Computed values

We ran DFT (PBEsol) on Ga3P2N in Cmc2_1, No. 36 and found that its cell volume per atom is 16.7 Å³ per atom.
When a Bi_Se center (site 6 of 7) in W4SSe7 in Pm, No. 6 (14.3% Bi doping) is calculated with PBE+D3(BJ), the lattice constant a is 5.683 Å, the length of lattice vector b is 3.242 Å, the cell length c is 13.23 Å, the doped-site bond distance d_avg, averaged over the 3 nearest neighbours is 2.928 Å and the volume change per atom is 3.787 %.
When a thin film exposing the (0001) face of GaAlO3 (gallium aluminum oxide) (ca. 9 Å thick, outermost gallium exchanged for bismuth) is calculated with BLYP, the calculated band-gap energy is 3.26 eV.
We ran DFT (PBE) on Mg substituting for Li in LiZnP in F-43m (1 in 16) (remark: doubtful: it includes the strain energy of another functional's geometry) and found that its energy of substitution is 1.84 eV.
When Al3NPSb (010) in Cm, No. 8 (7.3 Å thin film) is calculated with PET-OMAD-S (machine-learned potential), the surface energy γ is 0.64 J m⁻².
When zinc-blende CdS in F-43m, No. 216 is calculated with PBE+D4, the compression modulus is 58 GPa. In the lab, CdS (P63mc) shows a bulk modulus of 61.5 GPa.
We ran DFT (PBEsol) on intermetallic YGa3 in P6_3/mmc, No. 194 and found that its calculated band-gap energy is 0.00 eV.
We ran optB88-vdW on S in C2, No. 5 and found that its calculated band-gap energy is 1.66 eV. Experimentally, S (orthorhombic, Fddd) has a band gap of 2.6 eV.
When the (10-10) surface of ZrN in P63/mmc (5.5 Å film) is calculated with DFT (PBEsol), the average nearest-neighbor distance is 2.189 Å, the film thickness t from the outermost nuclear positions is 3.927 Å and the minimum atomic pair distance r_min is 2.167 Å.
When Co substituting for Cu in BaYCu2O5 in P4/mmm (1 in 8) is calculated with SCAN (remark: doubtful: it includes the strain energy of another functional's geometry), the energy of substitution is -2.31 eV.
We ran r2SCAN meta-GGA on a Co_Cu center (site 1 of 3) in intermetallic ZrTiCu2 in Cm, No. 8 (1 in every 12 substituted) (remark: doubtful: it includes the strain energy of another functional's geometry) and found that its energy of substitution is -0.29 eV.
We ran PET-OMAD-S (machine-learned potential) on intermetallic Pt2Sn3 (0001) in P6_3/mmc, No. 194 (6.5 Å thin film) and found that its surface energy γ is 0.81 J m⁻².